{"formula": "hydroxylated monoclinic HfO₂(-111) slab carrying 2.3 bridging and 2.3 terminal OH groups per square nanometer", "case": "gain peak (mostly the O-H stretch of hydrogen-bonded OH bonded to two Hf) in the infrared difference spectrum (after less before, reacting groups only, field normal to the surface, 20 cm-1 line width) of the step O-H* + SiMe3(NMe2) → O-SiMe3* + HNMe2, 1.3 nm² cell", "xc": "r2SCAN+rVV10", "remark": "not checked against measurements; the product may have lower forms", "IR band strength gained per cell, quoted for a single line with the same peak height [km/mol]": 23}
{"formula": "one Ru atom on free-standing monolayer graphene with a pore from four removed atoms (one C and its three nearest neighbours) edged by 6 atoms each bearing one H", "xc": "HSE06+rVV10 on r2SCAN+rVV10 geometries", "remark": "the same calculation in r2SCAN+rVV10 missed its lab check; a lower state that displaces an atom of the sheet isn't counted", "−ΔE_ads at the most stable site, relative to the free atom [eV]": 2.56, "energy of the lowest-energy site referenced to the adatom on the pristine sheet [eV]": -1.20}